HSE06 hybrid DFT predicts that Mo_V in VNbCSn (No. 164) (1/8 substitution) has a DOS near E_F (about ±0.4 eV) of 0.418 states/eV per atom. r2SCAN meta-GGA predicts that Ni_Co (11-fold site) in CuCo2Sn2 (No. 13) (1/12 substitution) has a DOS near E_F (about ±0.4 eV) of 0.514 states/eV per atom, a spin polarization around the Fermi energy of -14.35 %, a total spin moment m_s of the cell of 6.279 μ_B and a highest spin moment of any atom of 1.046 μ_B. r2SCAN meta-GGA gives Zn_Pt in Ti3Rh2Pt2 (No. 12) (1/8 substitution) a DOS near E_F (about ±0.4 eV) of 0.766 states/eV per atom. v2-sregTM predicts that a neutral Rh vacancy in Y5Rh2Au (Fmmm) (32-atom cell) has a DOS near E_F (about ±0.4 eV) of 0.981 states/eV per atom. r2SCAN meta-GGA predicts that Zn_Ga in AuGa (No. 62) (1/16 substitution) has a DOS near E_F (about ±0.4 eV) of 0.248 states/eV per atom. HSEsol predicts that a neutral Ti vacancy (7-fold site) in Ti4CuSi4 (C2/m) (27-atom cell) has a DOS near E_F (about ±0.4 eV) of 0.385 states/eV per atom. r2SCAN meta-GGA gives CaY2Au3 (No. 123) a DOS near E_F (about ±0.4 eV) of 0.559 states/eV per atom. HSE06 hybrid DFT gives Ca_Ba in BaYMnS4 (No. 11) (1/4 substitution) a DOS near E_F (about ±0.4 eV) of 0.068 states/eV per atom, a spin polarization around the Fermi energy of 97.92 %, a total spin moment m_s of the cell of 16 μ_B and a highest spin moment of any atom of 3.686 μ_B. HISS predicts that Mg3Y3PtPd2 (No. 157) has a DOS near E_F (about ±0.4 eV) of 0.569 states/eV per atom. HISS gives Fe2AlGe (No. 123) a DOS near E_F (about ±0.4 eV) of 0.237 states/eV per atom, a spin polarization around the Fermi energy of -33.08 % and a highest spin moment of any atom of 0.675 μ_B. r²SCAN+D3(BJ) predicts that Ta_Hf (site 2 of 2) in Hf4ZnGeC2 (No. 187) (1/16 substitution) has a DOS near E_F (about ±0.4 eV) of 0.356 states/eV per atom. OFR2 predicts that Au3Ag7Al (No. 143) has a DOS near E_F (about ±0.4 eV) of 0.287 states/eV per atom.